First-principles data

2H-WSe2 (+1.2% [11-20]/[1-100] shear strain) was studied in GFN1-xTB (tight binding), where its E_strain equals 0.673 meV/atom and its shearing stress equals 0.946 GPa.
Within PBEsol, BaSrF2 in R-3m is found to have a volume of 27.7 Å3/atom.
Within SCAN, SrRuNi in Imma (remark: doubtful: it includes the strain energy of another functional's geometry) is found to have a formation energy of 0.19 eV/atom.
Within r2SCAN, CaZnBr2 in No. 166 is found to have a calculated band gap Eg of 2.66 eV.
Within r2SCAN, PbGe2Si5 in No. 8 is found to have a formation energy of 0.14 eV/atom.
Within PBEsol+SOC, La2Ru4ZnGe3 in No. 115 is found to have an average DOS within approximately ±0.2 eV of the Fermi level of 0.485 states/eV per atom.
Within PBEsol, Au2Si in No. 36 is found to have a formation energy of -0.01 eV/atom.
AlGaTe3 in No. 9 (+2% (100) biaxial strain) was studied in PBEsol (remark: without LO-TO splitting), where its highest phonon wavenumber at q = 0 (without LO–TO splitting) equals 327 1/cm.